{"formula": "HfZrSi", "sg": "P4/nmm", "case": "on the lattice of HfTiSi", "xc": "HSE06", "remark": "without LO-TO splitting", "highest Γ-point phonon frequency [1/cm]": 409}
{"formula": "YMoGe", "sg": "P4/nmm", "xc": "r2SCAN", "remark": "without LO-TO splitting", "highest Γ-point phonon frequency [1/cm]": 253}
{"formula": "CoRuF6", "sg": "R-3, rhombohedral", "case": "pressure: 3 GPa", "xc": "SevenNet-0 (machine-learned potential)", "remark": "without LO-TO splitting", "highest Γ-point phonon frequency [1/cm]": 533}
{"formula": "HfNb2N3", "sg": "P-6m2", "xc": "PET-MAD-S 1.6 (machine-learned potential)", "remark": "without LO-TO splitting", "highest Γ-point phonon frequency [1/cm]": 675}
{"formula": "Y2NiZnSi2", "sg": "Pmm2", "case": "at 5 GPa", "xc": "PBEsol", "remark": "doubtful: it relaxed to a cell whose proportions differ from the given one's by over 8%; without LO-TO splitting", "highest Γ-point phonon frequency [1/cm]": 379}
{"formula": "ordered Mg0.5Zn0.5S", "sg": "Pna21, orthorhombic", "case": "+1% equibiaxial strain in (001), other strain components zero", "xc": "PBEsol", "remark": "without LO-TO splitting", "highest Γ-point phonon frequency [1/cm]": 348}
{"formula": "Ga4NP2Sb", "sg": "P3m1, trigonal", "case": "-1% uniaxial deformation along [1-100]", "xc": "MACE-MPA-0 (machine-learned potential)", "remark": "without LO-TO splitting", "highest Γ-point phonon frequency [1/cm]": 482}
{"formula": "Cs2OsO2F4", "sg": "C2/m, monoclinic", "case": "uniaxial [001] strain of +2.4%, laterally clamped", "xc": "PBEsol", "remark": "without LO-TO splitting", "highest Γ-point phonon frequency [1/cm]": 925}
{"formula": "Cd3BeSeTe3", "sg": "R3m, rhombohedral", "xc": "PBEsol", "remark": "without LO-TO splitting", "highest Γ-point phonon frequency [1/cm]": 507}
{"formula": "Hf4ZnAlN2", "sg": "P-6m2", "xc": "SevenNet-0 (machine-learned potential)", "remark": "without LO-TO splitting", "highest Γ-point phonon frequency [1/cm]": 444}
{"formula": "PbFe2S4", "sg": "I4/m", "xc": "r2SCAN", "remark": "without LO-TO splitting", "highest Γ-point phonon frequency [1/cm]": 392}
{"formula": "Cd3Mg3S5Te", "sg": "P3m1, trigonal", "xc": "SevenNet-0 (machine-learned potential)", "remark": "without LO-TO splitting", "highest Γ-point phonon frequency [1/cm]": 336}